Within hybrid DFT (HSE06), AgLu23Ba12O48 in Pm is found to have a theoretical band-gap energy of 1.56 eV.
Within r²SCAN+rVV10, BiCsO2 in R-3 is found to have an atomic volume of 23.5 Å^3/atom.